[transition-state theory on r²SCAN+rVV10] bare TiN(100) slab, reaction RuCpEt(CO)2 → Ru(C5H5)Et(CO)* + CO* (RuCpEt(CO)2 = dicarbonyl(cyclopentadienyl)(ethyl)ruthenium) at a full inhibitor layer of acetylacetone (enol) (bound by Hacac → C5H7O2* + ½ H2; 3.4 per nm²), cell footprint 1.78 nm², gas pressure set to 10 Pa (remark: not checked against measurements; from a constrained structure, not a true saddle; its electronic state is in doubt; with estimated vibrations): Arrhenius activation energy of the reaction from the adsorbed state (250 °C) = 3.94 eV, log10 of the prefactor of the reaction from the adsorbed state in s⁻¹ (250 °C) = 12.0, log10 of the rate constant of the reaction from the adsorbed state in s⁻¹ (250 °C) = -26.0
[r²SCAN+rVV10] clean Ru(0001), bis(acetylacetonato)dioxomolybdenum adsorbed, 1.57 nm² supercell (remark: a bond of the adsorbed molecule is much longer than in the gas): shortest distance from the molecule's Mo to the surface's Ru = 2.72 Å, shortest distance from the molecule's O to the surface's Ru = 2.01 Å, shortest distance from the molecule's C to the surface's Ru = 2.22 Å, elongation of the molecule's most stretched Mo-O bond on adsorption = 21 %, net Bader charge of the adsorbed molecule = -1.15 e